Computed values

Calculations on an iridium atom occupying a hafnium lattice site (Ir_{Hf}) in monoclinic hafnium oxide in P2_1/c (charge -2, spin 1/2, about C1 symmetry) with hybrid DFT (HSE06) (remark: this charge is never the stable one) yield a summed spin population Σρ(Hf) of 0.00 electrons, a summed spin population Σρ(Ir) of 0.83 electrons and a summed spin population Σρ(O) of 0.17 electrons.

With r²SCAN on HSE06 geometries, we obtain for a sulfur atom occupying an oxygen lattice site (S_{O}) in ordered Hf0.5Zr0.5O2 in Pc (polar orthorhombic phase, Hf and Zr in alternate (001) planes, charge -1, spin 1/2, on the O site with 1 Hf and 2 Zr at a mean 2.11 Å, about C1 symmetry) a summed spin population Σρ(Hf) of 0.10 electrons, a summed spin population Σρ(O) of 0.28 electrons, a summed spin population Σρ(S) of 0.01 electrons and a summed spin population Σρ(Zr) of 0.60 electrons.